Relaxed structures from a DFT study of Mn substituting for Al at the coincidence interface of IrAl(110) with Ta-terminated WC-type TaN(0001)

They can include metastable forms and reference structures, such as a clean host or a free molecule. Learned potentials proposed many of the starting structures, and made any amorphous part.

A slab (Al53Ir54MnN48Ta64, net moment 4.3 μB), relaxed in r2SCAN with the first 50 atoms held:
220
Lattice="8.9807 4.2335 0 -8.9807 8.4671 0 0 0 34.85" pbc="T T F"
N -1.95 5.707 13.745
N 2.542 7.819 13.743
N -0.244 8.087 13.735
N -3.048 8.346 13.741
N 0.279 0.396 13.771
N 4.77 2.49 13.796
N 1.943 2.751 13.801
N -0.867 3.027 13.798
N 6.431 4.882 13.774
N 3.621 5.139 13.768
N 0.834 5.423 13.755
N -4.744 5.977 13.754
N 5.324 7.54 13.77
N -5.87 8.606 13.757
N 1.433 10.465 13.773
N -1.383 10.711 13.787
Ta 7.754 3.913 15.245
Ta 4.907 4.146 15.25
Ta 2.093 4.402 15.232
Ta -0.686 4.708 15.226
Ta -3.432 4.993 15.222
Ta 3.816 6.78 15.239
Ta 1.089 7.094 15.209
Ta -1.684 7.385 15.189
Ta -4.498 7.653 15.209
Ta -7.346 7.911 15.234
Ta 2.78 9.493 15.228
Ta -0.026 9.739 15.248
Ta 3.264 1.744 15.273
Ta 0.398 1.987 15.285
Ta 6.559 6.486 15.271
Ta -2.857 9.975 15.262
Ir -1.328 6.019 17.545
Ir 1.797 1.844 17.639
Al -2.725 3.888 17.629
Al 6.279 3.965 17.634
Ir 1.757 6.003 17.62
Ir -4.348 6.069 17.555
Al 3.213 8.14 17.605
Al -5.789 8.193 17.612
Al -2.82 8.19 17.594
Al 0.174 8.168 17.595
Ir -4.238 10.334 17.624
Ir -1.291 10.347 17.609
Ir 1.663 10.329 17.58
Al 0.239 12.428 17.623
Ir -1.173 1.817 17.67
Al 0.322 3.906 17.663
Al 3.326 3.947 17.651
Ir 4.801 6.023 17.682
Ta 3.279 1.808 6.509
Ta 0.472 2.071 6.51
Ta -2.334 2.334 6.508
Ta 7.769 3.925 6.51
Ta 4.963 4.188 6.51
Ta 2.157 4.451 6.507
Ta -0.649 4.716 6.504
Ta -3.456 4.981 6.502
Ta 3.841 6.833 6.505
Ta 1.035 7.098 6.501
Ta -1.772 7.364 6.5
Ta -4.579 7.629 6.502
Ta -7.386 7.894 6.507
Ta 2.719 9.481 6.502
Ta -0.088 9.747 6.503
Ta -2.895 10.011 6.506
N 0.283 0.398 7.984
N 4.774 2.515 7.984
N 1.967 2.778 7.985
N -0.839 3.042 7.984
N 6.457 4.895 7.986
N 3.651 5.159 7.983
N 0.845 5.423 7.979
N -1.96 5.689 7.976
N -4.766 5.955 7.976
N 5.336 7.54 7.98
N 2.531 7.806 7.977
N -0.275 8.072 7.975
N -3.082 8.338 7.976
N -5.89 8.602 7.981
N 1.408 10.454 7.978
N -1.399 10.719 7.981
Ta 3.28 1.801 9.416
Ta 0.472 2.064 9.418
Ta -2.334 2.328 9.415
Ta 7.771 3.918 9.416
Ta 4.963 4.18 9.416
Ta 2.157 4.444 9.413
Ta -0.649 4.709 9.409
Ta -3.453 4.975 9.406
Ta 3.842 6.826 9.409
Ta 1.037 7.092 9.403
Ta -1.768 7.358 9.401
Ta -4.575 7.624 9.405
Ta -7.383 7.888 9.412
Ta 2.722 9.475 9.405
Ta -0.084 9.741 9.408
Ta -2.892 10.005 9.412
N 0.283 0.394 10.876
N 4.774 2.51 10.876
N 1.964 2.772 10.877
N -0.843 3.036 10.876
N 6.455 4.889 10.878
N 3.649 5.152 10.874
N 0.844 5.419 10.866
N -1.959 5.687 10.861
N -4.762 5.955 10.861
N 5.335 7.536 10.87
N 2.534 7.805 10.862
N -0.269 8.073 10.857
N -3.077 8.337 10.859
N -5.888 8.599 10.868
N 1.413 10.454 10.865
N -1.396 10.717 10.871
Ta 3.278 1.799 12.335
Ta 0.464 2.061 12.34
Ta -2.342 2.325 12.334
Ta 7.767 3.916 12.336
Ta 4.955 4.175 12.337
Ta 2.148 4.439 12.328
Ta -0.653 4.707 12.321
Ta -3.453 4.978 12.316
Ta 3.838 6.826 12.322
Ta 1.041 7.096 12.309
Ta -1.759 7.364 12.303
Ta -4.567 7.629 12.313
Ta -7.38 7.891 12.328
Ta 2.728 9.482 12.316
Ta -0.077 9.747 12.321
Ta -2.888 10.007 12.328
Al -5.768 6.038 19.701
Al -2.775 6.035 19.68
Al 0.229 6.04 19.685
Al 3.242 6.046 19.731
Ir -1.274 8.157 19.734
Ir 1.72 8.158 19.736
Al -2.745 10.283 19.749
Al 0.231 10.277 19.725
Al 0.266 1.816 19.781
Al 3.254 1.817 19.77
Ir -1.245 3.924 19.771
Ir 1.762 3.919 19.797
Ir 4.756 3.924 19.817
Ir 7.74 3.937 19.811
Al 6.251 6.048 19.769
Ir -7.241 8.174 19.784
Ir -4.259 8.168 19.756
Ir 4.725 8.161 19.753
Ir -4.251 6.043 21.841
Ir -1.257 6.045 21.838
Ir -1.248 1.819 21.888
Ir 1.747 1.812 21.889
Al -2.752 3.932 21.869
Al 0.247 3.931 21.883
Al 3.244 3.929 21.895
Al 6.238 3.927 21.898
Ir 1.736 6.048 21.851
Ir 4.733 6.051 21.874
Al -5.742 8.156 21.878
Al -2.751 8.154 21.865
Al 0.237 8.157 21.858
Al 3.229 8.162 21.859
Ir -4.24 10.269 21.881
Ir -1.25 10.265 21.866
Ir 1.737 10.271 21.85
Al 0.248 12.392 21.895
Al 0.247 1.797 24.026
Al 3.242 1.808 24.011
Ir -1.254 3.932 23.967
Ir 1.74 3.93 23.974
Ir 4.73 3.927 23.977
Ir 7.716 3.923 23.968
Al -5.741 6.039 23.989
Al -2.748 6.043 23.985
Al 0.241 6.045 23.987
Al 3.232 6.046 23.996
Al 6.228 6.047 24.006
Ir -7.223 8.153 23.963
Ir -4.239 8.153 23.965
Ir -1.251 8.155 23.96
Ir 1.738 8.16 23.957
Ir 4.732 8.164 23.96
Al -2.748 10.271 24.005
Al 0.245 10.284 24.012
Ir -4.241 6.04 26.041
Ir -1.252 6.043 26.041
Ir 1.738 6.045 26.044
Ir 4.728 6.046 26.048
Ir -1.266 1.818 26.06
Ir 1.757 1.819 26.062
Al -2.752 3.929 26.142
Al 0.243 3.927 26.146
Al 6.237 3.925 26.143
Al -5.747 8.156 26.138
Al -2.752 8.155 26.144
Al 0.245 8.158 26.14
Al 3.238 8.159 26.14
Ir -4.244 10.273 26.054
Ir -1.265 10.263 26.056
Ir 1.754 10.265 26.051
Al 3.241 3.929 26.151
Mn 0.246 12.392 26.153
Ir -1.256 3.932 28.131
Ir 1.741 3.932 28.131
Ir 4.745 3.928 28.134
Ir 7.698 3.923 28.149
Ir -7.206 8.159 28.148
Ir -4.256 8.154 28.13
Ir -1.253 8.151 28.127
Ir 1.743 8.153 28.128
Ir 4.734 8.159 28.128
Al 0.244 1.801 28.325
Al -2.753 6.043 28.341
Al 0.243 6.042 28.35
Al 3.239 6.041 28.345
Al 0.246 10.281 28.321
Al 3.247 1.819 28.362
Al -5.737 6.032 28.36
Al 6.225 6.051 28.364
Al -2.756 10.264 28.361

A slab (Al53Ir54MnN48Ta64, net moment 4.2 μB), relaxed in r2SCAN with the first 50 atoms held:
220
Lattice="8.9807 4.2335 0 -8.9807 8.4671 0 0 0 34.85" pbc="T T F"
N -1.95 5.707 13.745
N 2.542 7.819 13.743
N -0.244 8.087 13.735
N -3.048 8.346 13.741
N 0.279 0.396 13.771
N 4.77 2.49 13.796
N 1.943 2.751 13.801
N -0.867 3.027 13.798
N 6.431 4.882 13.774
N 3.621 5.139 13.768
N 0.834 5.423 13.755
N -4.744 5.977 13.754
N 5.324 7.54 13.77
N -5.87 8.606 13.757
N 1.433 10.465 13.773
N -1.383 10.711 13.787
Ta 7.754 3.913 15.245
Ta 4.907 4.146 15.25
Ta 2.093 4.402 15.232
Ta -0.686 4.708 15.226
Ta -3.432 4.993 15.222
Ta 3.816 6.78 15.239
Ta 1.089 7.094 15.209
Ta -1.684 7.385 15.189
Ta -4.498 7.653 15.209
Ta -7.346 7.911 15.234
Ta 2.78 9.493 15.228
Ta -0.026 9.739 15.248
Ta 3.264 1.744 15.273
Ta 0.398 1.987 15.285
Ta 6.559 6.486 15.271
Ta -2.857 9.975 15.262
Ir -1.328 6.019 17.545
Ir 1.797 1.844 17.639
Al -2.725 3.888 17.629
Al 6.279 3.965 17.634
Ir 1.757 6.003 17.62
Ir -4.348 6.069 17.555
Al 3.213 8.14 17.605
Al -5.789 8.193 17.612
Al -2.82 8.19 17.594
Al 0.174 8.168 17.595
Ir -4.238 10.334 17.624
Ir -1.291 10.347 17.609
Ir 1.663 10.329 17.58
Al 0.239 12.428 17.623
Ir -1.173 1.817 17.67
Al 0.322 3.906 17.663
Al 3.326 3.947 17.651
Ir 4.801 6.023 17.682
Ta 3.279 1.808 6.509
Ta 0.472 2.071 6.51
Ta -2.334 2.334 6.508
Ta 7.769 3.925 6.51
Ta 4.963 4.188 6.51
Ta 2.157 4.451 6.507
Ta -0.649 4.716 6.504
Ta -3.456 4.981 6.502
Ta 3.841 6.833 6.505
Ta 1.035 7.098 6.501
Ta -1.772 7.364 6.5
Ta -4.579 7.629 6.502
Ta -7.386 7.894 6.507
Ta 2.719 9.481 6.502
Ta -0.088 9.747 6.503
Ta -2.895 10.011 6.506
N 0.283 0.398 7.984
N 4.774 2.515 7.984
N 1.967 2.778 7.985
N -0.839 3.041 7.984
N 6.457 4.895 7.986
N 3.651 5.159 7.983
N 0.845 5.423 7.979
N -1.96 5.689 7.976
N -4.766 5.955 7.976
N 5.336 7.54 7.98
N 2.531 7.806 7.977
N -0.275 8.072 7.975
N -3.082 8.338 7.976
N -5.89 8.602 7.981
N 1.408 10.454 7.978
N -1.399 10.719 7.981
Ta 3.28 1.801 9.416
Ta 0.472 2.064 9.418
Ta -2.334 2.328 9.415
Ta 7.771 3.918 9.416
Ta 4.963 4.18 9.416
Ta 2.157 4.444 9.413
Ta -0.649 4.709 9.409
Ta -3.453 4.975 9.406
Ta 3.842 6.826 9.409
Ta 1.037 7.092 9.403
Ta -1.768 7.358 9.401
Ta -4.575 7.624 9.405
Ta -7.383 7.888 9.412
Ta 2.722 9.475 9.405
Ta -0.084 9.741 9.408
Ta -2.892 10.005 9.412
N 0.283 0.394 10.876
N 4.774 2.51 10.876
N 1.964 2.772 10.877
N -0.843 3.036 10.876
N 6.455 4.889 10.878
N 3.649 5.152 10.874
N 0.844 5.419 10.866
N -1.959 5.687 10.861
N -4.762 5.955 10.861
N 5.335 7.536 10.87
N 2.534 7.805 10.862
N -0.269 8.073 10.857
N -3.077 8.337 10.859
N -5.888 8.599 10.868
N 1.413 10.454 10.865
N -1.396 10.717 10.871
Ta 3.278 1.799 12.335
Ta 0.464 2.061 12.34
Ta -2.342 2.325 12.334
Ta 7.767 3.916 12.336
Ta 4.955 4.175 12.337
Ta 2.148 4.439 12.328
Ta -0.653 4.707 12.321
Ta -3.453 4.978 12.316
Ta 3.838 6.826 12.322
Ta 1.041 7.096 12.309
Ta -1.759 7.364 12.303
Ta -4.567 7.629 12.313
Ta -7.38 7.891 12.328
Ta 2.728 9.482 12.316
Ta -0.077 9.747 12.321
Ta -2.888 10.007 12.328
Al -5.768 6.038 19.701
Al -2.777 6.036 19.68
Al 0.229 6.041 19.684
Al 3.242 6.046 19.73
Ir -1.275 8.159 19.735
Ir 1.72 8.16 19.737
Al -2.745 10.283 19.75
Al 0.231 10.278 19.725
Al 0.267 1.815 19.779
Al 3.256 1.817 19.77
Ir -1.245 3.923 19.77
Ir 1.762 3.918 19.797
Ir 4.756 3.924 19.817
Ir 7.74 3.936 19.811
Al 6.251 6.048 19.767
Ir -7.24 8.174 19.785
Ir -4.259 8.169 19.757
Ir 4.725 8.161 19.753
Ir -4.254 6.045 21.843
Ir -1.259 6.046 21.837
Ir 1.736 6.048 21.849
Ir -1.248 1.816 21.887
Ir 1.748 1.808 21.889
Al -2.753 3.933 21.866
Al 0.247 3.933 21.88
Al 3.247 3.929 21.893
Al 6.241 3.926 21.9
Ir 4.735 6.051 21.872
Al -5.744 8.156 21.881
Al -2.753 8.154 21.866
Al 0.236 8.156 21.857
Al 3.229 8.162 21.859
Ir -4.238 10.269 21.884
Ir -1.25 10.268 21.87
Ir 1.736 10.273 21.855
Al 0.248 12.391 21.894
Al 0.247 1.811 24.01
Al 3.243 1.807 24.01
Ir -1.255 3.932 23.961
Ir 1.743 3.93 23.968
Ir 4.738 3.926 23.975
Ir 7.733 3.924 23.981
Al -5.75 6.041 23.999
Al -2.753 6.043 23.983
Al 0.241 6.044 23.985
Al 3.235 6.046 23.991
Al 6.23 6.047 24.002
Ir -7.241 8.155 23.977
Ir -4.246 8.154 23.966
Ir -1.252 8.155 23.962
Ir 1.736 8.159 23.958
Ir 4.731 8.165 23.956
Al -2.74 10.271 24.015
Al 0.245 10.272 24.009
Ir -1.254 1.816 26.044
Ir 1.742 1.814 26.048
Ir -4.246 6.041 26.041
Ir -1.254 6.038 26.034
Ir 1.74 6.039 26.034
Ir 4.733 6.045 26.041
Al -2.752 3.928 26.134
Al 0.243 3.928 26.132
Al 3.238 3.927 26.143
Al 6.227 3.927 26.14
Al -5.737 8.157 26.139
Al -2.754 8.155 26.134
Al 3.241 8.159 26.126
Ir -4.246 10.274 26.054
Ir -1.251 10.273 26.063
Ir 1.741 10.274 26.058
Al 0.244 8.164 26.154
Al 0.245 12.385 26.167
Ir -1.252 3.928 28.118
Ir 1.737 3.926 28.121
Ir 4.733 3.926 28.127
Ir 7.696 3.967 28.122
Ir -1.279 8.113 28.116
Ir 1.773 8.117 28.113
Ir -7.211 8.201 28.122
Ir -4.245 8.156 28.127
Ir 4.734 8.159 28.119
Al 0.242 1.815 28.332
Al -5.76 6.044 28.345
Al -2.768 6.029 28.343
Al 0.245 6.037 28.323
Al 3.249 6.028 28.347
Al 3.257 1.821 28.353
Al 6.216 6.058 28.35
Al -2.731 10.272 28.351
Mn 0.246 10.275 28.478

A slab (Al53Ir54MnN48Ta64, net moment 2.5 μB), relaxed in r2SCAN with the first 50 atoms held:
220
Lattice="8.9807 4.2335 0 -8.9807 8.4671 0 0 0 34.85" pbc="T T F"
N -1.95 5.707 13.745
N 2.542 7.819 13.743
N -0.244 8.087 13.735
N -3.048 8.346 13.741
N 0.279 0.396 13.771
N 4.77 2.49 13.796
N 1.943 2.751 13.801
N -0.867 3.027 13.798
N 6.431 4.882 13.774
N 3.621 5.139 13.768
N 0.834 5.423 13.755
N -4.744 5.977 13.754
N 5.324 7.54 13.77
N -5.87 8.606 13.757
N 1.433 10.465 13.773
N -1.383 10.711 13.787
Ta 7.754 3.913 15.245
Ta 4.907 4.146 15.25
Ta 2.093 4.402 15.232
Ta -0.686 4.708 15.226
Ta -3.432 4.993 15.222
Ta 3.816 6.78 15.239
Ta 1.089 7.094 15.209
Ta -1.684 7.385 15.189
Ta -4.498 7.653 15.209
Ta -7.346 7.911 15.234
Ta 2.78 9.493 15.228
Ta -0.026 9.739 15.248
Ta 3.264 1.744 15.273
Ta 0.398 1.987 15.285
Ta 6.559 6.486 15.271
Ta -2.857 9.975 15.262
Ir -1.328 6.019 17.545
Ir 1.797 1.844 17.639
Al -2.725 3.888 17.629
Al 6.279 3.965 17.634
Ir 1.757 6.003 17.62
Ir -4.348 6.069 17.555
Al 3.213 8.14 17.605
Al -5.789 8.193 17.612
Al -2.82 8.19 17.594
Al 0.174 8.168 17.595
Ir -4.238 10.334 17.624
Ir -1.291 10.347 17.609
Ir 1.663 10.329 17.58
Al 0.239 12.428 17.623
Ir -1.173 1.817 17.67
Al 0.322 3.906 17.663
Al 3.326 3.947 17.651
Ir 4.801 6.023 17.682
Mn 1.248 8.695 4.304
Ta 3.28 1.808 6.503
Ta 0.476 2.071 6.509
Ta -2.332 2.33 6.503
Ta 7.768 3.921 6.51
Ta 4.967 4.19 6.509
Ta 2.158 4.451 6.504
Ta -0.648 4.712 6.499
Ta -3.457 4.982 6.499
Ta 3.843 6.831 6.489
Ta 1.032 7.073 6.516
Ta -1.777 7.359 6.487
Ta -4.578 7.623 6.5
Ta -7.386 7.898 6.496
Ta 2.733 9.485 6.513
Ta -0.1 9.751 6.511
Ta -2.896 10.011 6.501
N 0.284 0.401 7.98
N 4.774 2.514 7.98
N 1.968 2.778 7.982
N -0.839 3.041 7.98
N 6.459 4.895 7.984
N 3.654 5.156 7.978
N 0.843 5.41 7.982
N -1.962 5.686 7.97
N -4.756 5.961 7.979
N 5.338 7.537 7.973
N 2.536 7.803 7.975
N -0.283 8.07 7.974
N -3.084 8.336 7.97
N -5.891 8.605 7.975
N 1.408 10.462 7.979
N -1.408 10.725 7.983
Ta 3.28 1.801 9.415
Ta 0.473 2.064 9.418
Ta -2.334 2.327 9.414
Ta 7.771 3.918 9.418
Ta 4.963 4.18 9.416
Ta 2.158 4.443 9.414
Ta -0.65 4.708 9.409
Ta -3.453 4.974 9.406
Ta 3.843 6.826 9.408
Ta 1.037 7.092 9.407
Ta -1.768 7.358 9.4
Ta -4.575 7.625 9.406
Ta -7.383 7.888 9.411
Ta 2.722 9.476 9.408
Ta -0.085 9.742 9.41
Ta -2.893 10.005 9.412
N 0.283 0.394 10.876
N 4.774 2.51 10.875
N 1.964 2.772 10.877
N -0.843 3.036 10.875
N 6.455 4.889 10.878
N 3.649 5.153 10.873
N 0.844 5.418 10.866
N -1.959 5.686 10.86
N -4.762 5.955 10.861
N 5.334 7.536 10.868
N 2.534 7.805 10.861
N -0.27 8.073 10.857
N -3.077 8.337 10.858
N -5.888 8.6 10.867
N 1.412 10.455 10.866
N -1.397 10.717 10.871
Ta 3.278 1.799 12.335
Ta 0.464 2.061 12.339
Ta -2.342 2.325 12.334
Ta 7.767 3.916 12.337
Ta 4.955 4.175 12.337
Ta 2.148 4.439 12.328
Ta -0.653 4.707 12.321
Ta -3.453 4.978 12.316
Ta 3.839 6.826 12.321
Ta 1.041 7.096 12.309
Ta -1.76 7.364 12.303
Ta -4.567 7.629 12.313
Ta -7.38 7.892 12.328
Ta 2.728 9.482 12.317
Ta -0.077 9.747 12.322
Ta -2.888 10.007 12.328
Al -5.769 6.039 19.702
Al -2.778 6.036 19.681
Al 0.229 6.04 19.684
Al 3.242 6.046 19.73
Ir -1.275 8.158 19.735
Ir 1.72 8.159 19.737
Al 0.231 10.278 19.727
Al 0.267 1.815 19.779
Al 3.258 1.817 19.771
Ir -1.246 3.924 19.769
Ir 1.763 3.917 19.795
Ir 4.757 3.924 19.817
Ir 7.74 3.937 19.811
Al 6.251 6.049 19.767
Ir -7.24 8.176 19.785
Ir -4.259 8.169 19.758
Ir 4.724 8.162 19.753
Al -2.744 10.283 19.751
Ir -4.257 6.045 21.845
Ir -1.259 6.044 21.835
Ir 1.738 6.045 21.847
Ir -1.249 1.819 21.885
Ir 1.749 1.811 21.887
Al -2.755 3.934 21.866
Al 0.247 3.933 21.876
Al 3.248 3.929 21.893
Al 6.24 3.925 21.899
Ir 4.735 6.051 21.872
Al -5.743 8.156 21.881
Al -2.754 8.154 21.866
Al 0.238 8.157 21.855
Al 3.229 8.163 21.858
Ir -4.236 10.269 21.887
Ir -1.251 10.268 21.871
Ir 1.737 10.274 21.855
Al 0.247 12.391 21.892
Al 0.245 1.809 24.006
Al 3.241 1.806 24.006
Ir -1.253 3.932 23.962
Ir 1.741 3.93 23.969
Ir 4.739 3.924 23.976
Ir 7.731 3.927 23.974
Al -5.76 6.042 24.017
Al -2.751 6.044 23.979
Al 0.242 6.046 23.98
Al 3.237 6.047 23.991
Al 6.228 6.047 24.002
Ir -7.241 8.158 23.97
Ir -4.246 8.154 23.967
Ir -1.251 8.152 23.954
Ir 1.738 8.156 23.95
Ir 4.73 8.166 23.957
Al -2.73 10.271 24.034
Al 0.245 10.273 24.015
Ir -1.251 1.808 26.038
Ir 1.736 1.809 26.041
Ir -4.229 6.042 26.044
Ir -1.247 6.043 26.027
Ir 1.737 6.047 26.028
Ir 4.733 6.045 26.049
Al -2.745 3.925 26.121
Al 0.243 3.928 26.134
Al 3.231 3.93 26.13
Al -5.74 8.152 26.142
Al -2.751 8.161 26.137
Al 0.245 8.191 26.129
Al 3.246 8.162 26.139
Ir -4.262 10.273 26.056
Ir -1.253 10.275 26.074
Ir 1.743 10.271 26.068
Al 0.244 12.356 26.146
Al 6.222 3.924 26.152
Ir -1.266 3.924 28.112
Ir 1.75 3.928 28.115
Ir 4.692 3.921 28.128
Ir 7.727 3.985 28.1
Ir -1.241 8.095 28.089
Ir 1.738 8.1 28.09
Ir -7.245 8.218 28.097
Ir -4.245 8.156 28.132
Ir 4.774 8.165 28.121
Al 0.245 1.848 28.331
Al 3.216 1.788 28.347
Al -5.754 6.037 28.272
Al 0.243 6.002 28.323
Al 6.233 6.018 28.337
Al -2.726 6.062 28.336
Al 3.231 6.069 28.333
Al -2.737 10.278 28.278

A slab (Al53Ir54MnN48Ta64, net moment 2.1 μB), relaxed in r2SCAN with the first 50 atoms held:
220
Lattice="8.9807 4.2335 0 -8.9807 8.4671 0 0 0 34.85" pbc="T T F"
N -1.95 5.707 13.745
N 2.542 7.819 13.743
N -0.244 8.087 13.735
N -3.048 8.346 13.741
N 0.279 0.396 13.771
N 4.77 2.49 13.796
N 1.943 2.751 13.801
N -0.867 3.027 13.798
N 6.431 4.882 13.774
N 3.621 5.139 13.768
N 0.834 5.423 13.755
N -4.744 5.977 13.754
N 5.324 7.54 13.77
N -5.87 8.606 13.757
N 1.433 10.465 13.773
N -1.383 10.711 13.787
Ta 7.754 3.913 15.245
Ta 4.907 4.146 15.25
Ta 2.093 4.402 15.232
Ta -0.686 4.708 15.226
Ta -3.432 4.993 15.222
Ta 3.816 6.78 15.239
Ta 1.089 7.094 15.209
Ta -1.684 7.385 15.189
Ta -4.498 7.653 15.209
Ta -7.346 7.911 15.234
Ta 2.78 9.493 15.228
Ta -0.026 9.739 15.248
Ta 3.264 1.744 15.273
Ta 0.398 1.987 15.285
Ta 6.559 6.486 15.271
Ta -2.857 9.975 15.262
Ir -1.328 6.019 17.545
Ir 1.797 1.844 17.639
Al -2.725 3.888 17.629
Al 6.279 3.965 17.634
Ir 1.757 6.003 17.62
Ir -4.348 6.069 17.555
Al 3.213 8.14 17.605
Al -5.789 8.193 17.612
Al -2.82 8.19 17.594
Al 0.174 8.168 17.595
Ir -4.238 10.334 17.624
Ir -1.291 10.347 17.609
Ir 1.663 10.329 17.58
Al 0.239 12.428 17.623
Ir -1.173 1.817 17.67
Al 0.322 3.906 17.663
Al 3.326 3.947 17.651
Ir 4.801 6.023 17.682
Mn 4.698 2.634 4.306
Ta 3.265 1.792 6.518
Ta 0.462 2.058 6.509
Ta -2.333 2.341 6.506
Ta 7.749 3.913 6.495
Ta 4.967 4.203 6.528
Ta 2.174 4.434 6.489
Ta -0.64 4.714 6.499
Ta -3.454 4.992 6.499
Ta 3.843 6.84 6.505
Ta 1.042 7.087 6.5
Ta -1.763 7.361 6.498
Ta -4.577 7.645 6.486
Ta -7.398 7.888 6.505
Ta 2.724 9.485 6.497
Ta -0.084 9.738 6.499
Ta -2.892 10.003 6.502
N 0.278 0.394 7.978
N 4.774 2.513 7.985
N 1.957 2.78 7.988
N -0.84 3.042 7.981
N 6.465 4.905 7.992
N 3.645 5.168 7.99
N 0.849 5.42 7.969
N -1.956 5.689 7.972
N -4.765 5.958 7.968
N 5.337 7.546 7.978
N 2.533 7.808 7.974
N -0.272 8.069 7.972
N -3.081 8.328 7.975
N -5.897 8.59 7.982
N 1.408 10.452 7.975
N -1.392 10.719 7.98
Ta 3.279 1.801 9.417
Ta 0.472 2.064 9.419
Ta -2.333 2.33 9.417
Ta 7.771 3.918 9.416
Ta 4.963 4.182 9.42
Ta 2.156 4.444 9.411
Ta -0.647 4.709 9.407
Ta -3.452 4.977 9.405
Ta 3.842 6.828 9.411
Ta 1.039 7.092 9.403
Ta -1.768 7.357 9.402
Ta -4.576 7.623 9.404
Ta -7.384 7.886 9.412
Ta 2.723 9.476 9.404
Ta -0.084 9.74 9.408
Ta -2.892 10.005 9.411
N 0.282 0.393 10.877
N 4.774 2.51 10.876
N 1.964 2.772 10.878
N -0.843 3.037 10.876
N 6.455 4.89 10.88
N 3.648 5.153 10.875
N 0.844 5.419 10.865
N -1.958 5.686 10.86
N -4.762 5.955 10.86
N 5.335 7.538 10.871
N 2.534 7.806 10.862
N -0.269 8.072 10.857
N -3.077 8.337 10.859
N -5.888 8.598 10.868
N 1.412 10.454 10.865
N -1.396 10.716 10.87
Ta 3.278 1.799 12.335
Ta 0.464 2.061 12.339
Ta -2.342 2.326 12.334
Ta 7.767 3.916 12.336
Ta 4.955 4.175 12.337
Ta 2.148 4.439 12.328
Ta -0.653 4.707 12.32
Ta -3.453 4.978 12.316
Ta 3.838 6.826 12.322
Ta 1.041 7.096 12.308
Ta -1.759 7.364 12.303
Ta -4.567 7.629 12.313
Ta -7.38 7.891 12.328
Ta 2.728 9.482 12.316
Ta -0.077 9.747 12.321
Ta -2.888 10.007 12.328
Al -5.769 6.039 19.702
Al -2.778 6.036 19.682
Al 0.229 6.04 19.684
Al 3.242 6.046 19.73
Ir -1.275 8.158 19.736
Ir 1.72 8.159 19.737
Al 0.231 10.278 19.727
Al 0.267 1.815 19.779
Al 3.258 1.817 19.772
Ir -1.246 3.924 19.769
Ir 1.763 3.917 19.795
Ir 4.757 3.924 19.817
Ir 7.74 3.937 19.812
Al 6.251 6.049 19.767
Ir -7.24 8.176 19.785
Ir -4.259 8.169 19.758
Ir 4.724 8.162 19.754
Al -2.744 10.283 19.751
Ir -4.257 6.045 21.846
Ir -1.259 6.043 21.835
Ir 1.738 6.045 21.847
Ir -1.249 1.819 21.886
Ir 1.749 1.811 21.888
Al -2.755 3.934 21.866
Al 0.247 3.933 21.877
Al 3.247 3.929 21.893
Al 6.24 3.925 21.9
Ir 4.735 6.051 21.872
Al -5.743 8.156 21.881
Al -2.754 8.154 21.867
Al 0.238 8.157 21.855
Al 3.229 8.163 21.858
Ir -4.236 10.269 21.887
Ir -1.251 10.268 21.871
Ir 1.737 10.274 21.856
Al 0.247 12.391 21.893
Al 0.245 1.809 24.007
Al 3.241 1.806 24.006
Ir -1.253 3.932 23.963
Ir 1.741 3.93 23.97
Ir 4.739 3.924 23.977
Ir 7.731 3.927 23.975
Al -5.761 6.042 24.018
Al -2.751 6.044 23.979
Al 0.242 6.046 23.981
Al 3.237 6.047 23.992
Al 6.228 6.047 24.003
Ir -7.242 8.159 23.97
Ir -4.246 8.154 23.968
Ir -1.251 8.152 23.955
Ir 1.738 8.156 23.951
Ir 4.73 8.166 23.957
Al -2.73 10.271 24.034
Al 0.244 10.273 24.016
Ir -1.251 1.808 26.039
Ir 1.735 1.809 26.042
Ir -4.229 6.042 26.045
Ir -1.248 6.043 26.028
Ir 1.737 6.047 26.029
Ir 4.732 6.045 26.049
Al -2.745 3.925 26.122
Al 0.243 3.928 26.135
Al 3.231 3.93 26.13
Al -5.741 8.152 26.142
Al -2.751 8.161 26.138
Al 0.245 8.191 26.131
Al 3.246 8.162 26.139
Ir -4.262 10.273 26.057
Ir -1.253 10.275 26.076
Ir 1.743 10.271 26.069
Al 0.244 12.356 26.147
Al 6.222 3.924 26.153
Ir -1.266 3.924 28.113
Ir 1.75 3.928 28.116
Ir 4.692 3.921 28.128
Ir 7.726 3.985 28.101
Ir -1.242 8.095 28.09
Ir 1.739 8.1 28.091
Ir -7.244 8.218 28.099
Ir -4.245 8.156 28.133
Ir 4.773 8.165 28.121
Al 0.244 1.847 28.332
Al 3.216 1.789 28.348
Al -5.754 6.037 28.273
Al 0.243 6.002 28.324
Al 6.232 6.018 28.338
Al -2.727 6.062 28.337
Al 3.231 6.069 28.334
Al -2.738 10.278 28.279
